DFT results

Crystal; System; Functional; Remark; Result
hydroxylated monoclinic HfO2(-111), with 2.3 terminal OH and 2.3 bridging OH per nm²; "surface O atom (bonded to H and Hf, and to Ta of the adsorbate; donating an H bond to O; 0.3 Å above the adsorbate-free surface's top heavy atom) beside intact adsorbed TaF5, coverage 0.76 per nm²"; HSE06 ΔSCF on r2SCAN+rVV10 geometries; "its lab check passed, but had no case like this; partly dissociated, with a bond stretched by over 18%; a bond of the surface opens"; "core-level O 1s binding energy (from the vacuum level of the adsorbate-free surface, calibrated to one measured line) 536.67 eV; core-level O 1s binding-energy shift (relative to the substrate's own line) 1.47 eV"
hydroxylated α-Al2O3 (0001) facet with bridge-bonded OH at a surface concentration of 15.3/nm²; "O atom (in C4H10O2Sb; bonded to C and Sb; accepting an H bond from O; one of 2 alike) of the adsorbed product of the step O-H* + Sb(OEt)3 → O-Sb(OEt)2* + EtOH, at a coverage of 0.73/nm²"; r2SCAN ΔSCF on r2SCAN+rVV10 geometries; "its lab check passed, but had no case like this; the product may have lower forms; less sure, as electrons probably drifted into a level that the hole pulls down"; "core-level O 1s binding energy (from the vacuum level of the adsorbate-free surface, calibrated to one measured line) 535.39 eV; core-level O 1s binding-energy shift (relative to the substrate's own line) 1.15 eV; final-state (screening) part of the O 1s shift (relative to the substrate's own line) -0.07 eV"
low-cristobalite SiO2 (101) facet terminated by single silanols at 4.9/nm²; "O atom (in C4H10InO3; bonded to O and C) of the adsorbed product of the step O-InEt2* + O3 → O-InEt(OOOEt)* (earlier: InEt3 binds at O-H and loses Et as C2H6), at a coverage of 0.61/nm²"; HSE06 ΔSCF on r2SCAN+rVV10 geometries; "its lab check passed, but had no case like this; the product may have lower forms"; "core-level O 1s binding energy (from the vacuum level of the adsorbate-free surface, calibrated to one measured line) 539.45 eV; core-level O 1s binding-energy shift (relative to the substrate's own line) 1.50 eV"